Calculated properties

DFT (r2SCAN) predicts that an O atom (bonded to 2 In and 1 Ga; 3.82 Å from the defect) at interstitial H (charge -1; as a hydroxyl; nearest metals Ga at 2.7 Å, In at 2.7 Å, In at 2.8 Å, In at 2.9 Å and In at 3.1 Å) in amorphous 2:2:1 indium-gallium-zinc oxide (remark: not checked against measurements; a learned potential made the glass; metals trap two of the electrons, and in HSE06 such forms are almost never as stable as charge +1; without the cell's charged background, about 0.2 eV higher per unit of positive charge; with the core hole its sign may differ) has an initial-state O 1s binding-energy shift (relative to its element's mean in the defect-free film) of -0.43 eV and an initial-state O 1s binding-energy shift (relative to the same atom without the defect) of 0.36 eV.
B2GP-PLYP-D3(BJ)//ωB97X-D3(BJ) predicts that the gas-phase dissociative electron attachment e⁻ + nBuOH → nBu + OH⁻ (parent molecule: 1-butanol) (remark: not checked against measurements) has a thermochemical threshold energy at 0 K of 2.14 eV.
DFT (r2SCAN) gives the O–Hf complex (O<sub>i</sub>–Hf<sub>In</sub>) in InGaZnO<sub>4</sub> (P2/m) (Ga and Zn ordered in rows, charge -1, on the O site with 1 Zn at 1.98 Å and 3 In at 2.15 to 2.17 Å and the In site with 6 O at 2.15 to 2.21 Å) (remark: such values missed their lab check) an initial-state O 1s binding-energy shift from the perfect crystal (mean over 2 atoms 1.3 Å from the defect's centre) of -1.74 eV, an initial-state O 1s binding-energy shift from the perfect crystal (one atom 2.6 Å from the defect's centre) of -0.36 eV, an initial-state O 1s binding-energy shift from the perfect crystal (one atom 2.7 Å from the defect's centre, the lower in value of 2 sorts there) of -0.51 eV, an initial-state O 1s binding-energy shift from the perfect crystal (one atom 2.7 Å from the defect's centre, the higher in value of 2 sorts there) of -0.37 eV, an initial-state O 1s binding-energy shift from the perfect crystal (mean over 2 atoms 2.8 Å from the defect's centre) of -0.46 eV and an initial-state O 1s binding-energy shift from the perfect crystal (one atom 3.1 Å from the defect's centre) of 0.02 eV.
RPBE gives C at the Σ7 (21-30)[0001] symmetric tilt grain boundary in hcp Ru (one solute atom per 0.61 nm²) (remark: only its sign in r2SCAN was checked against measurements; the host has moments that may be an artifact) a Rice-Wang change in the work of separation per solute atom (negative if embrittling) (solute at its most stable site on either fracture surface) of -0.42 eV.
HSE06 on r2SCAN+rVV10 geometries gives cation-codoped polar orthorhombic ZrO<sub>2</sub> containing Lu (12.5% of cation sites) and Ta (12.5% of cation sites) (stress-free, one quasi-random Zr24Lu4Ta4O64 cell) (remark: not checked against measurements) a calculated band gap (counting any defect levels) of 5.2 eV.
LC-ωPBE-D3(BJ)/SMD//B3LYP-D4 predicts that the aqueous cleavage of the Si-O bond of Si(OH)2-O in the ring Si(OH)2O(Si(OH)2O)3 (a cluster model of SiO2) by F⁻ (3 further explicit waters, etchant at 1 mol/L, associative path) (remark: this method missed its lab check; the change with temperature is unreliable) has a log10 of the Eyring rate per bond in s⁻¹ (80 °C, 1 mol/L of etchant) of 4.2.
optB88-vdW//rev-vdW-DF2 gives Mo(CH3C(O)CC(CH3)O)(acac)2 adsorbed on Mo(110) (acac: acetylacetonate) (remark: the same calculation in rev-vdW-DF2 missed its lab check; some starts fell apart, so it may be short-lived) a formation energy (against Mo(s), CH4(g), H2O(g) and H2(g)) of 8.76 eV.
DFT (r2SCAN) predicts that Ta on Zn's site in wurtzite ZnO (P63mc) (charge +3) has a displacement of Ta from the lattice site of 0.07 Å.
DFT (r2SCAN) gives an H atom (neighbours Ga at 1.56 Å (which has 3 O); nearest O at 2.74 and 2.89 Å) at an O vacancy holding two H (charge +2; as one H on metal and a hydroxyl; the missing O was bonded to 2 Ga and 2 Zn; nearest metals Ga at 1.8 Å, Zn at 2.6 Å, Zn at 2.9 Å, Ga at 3.0 Å and Zn at 3.1 Å) in amorphous Ga-Zn oxide (Ga:Zn = 1:1) (remark: such values missed their lab check, which had only other elements; a learned potential made the glass) a quadrupole coupling C_Q of ²H of 0.076 MHz and a field-gradient asymmetry η of 0.04.
r2SCAN-D4//ωB97X-D3(BJ) predicts that the gas-phase dissociative ionization e⁻ + C3H8 → nPr + H⁺ + 2 e⁻ (parent molecule: propane) has a thermochemical threshold energy at 0 K of 17.67 eV.
DFT (r2SCAN) predicts that diffusion of interstitial B in cubic Y<sub>2</sub>O<sub>3</sub> (Ia-3) (path: the lowest for long-range travel, charge +3) (remark: not checked against measurements) has a migration barrier of 2.26 eV.
PBEsol ΔSCF on r2SCAN+rVV10 geometries predicts that an N atom (in C2H8NOSi; bonded to 2 C and Si) of the adsorbed product of the step O-SiH(NMe2)2* + H2O → O-SiH(NMe2)(OH)* + HNMe2 (earlier: SiH(NMe2)3 binds at O-H and loses NMe2 as HNMe2) on SiO<sub>2</sub> (amorphous, 4.1 surface OH per nm²) (coverage 0.69 per nm²) (remark: not checked against measurements; one small patch, and a learned potential made the glass; the surface is metastable, as it has a lower form; the product may have lower forms) has a core-level N 1s binding-energy shift (relative to N bonded to 2 C and Si in gaseous SiH(NMe2)3) of 0.37 eV.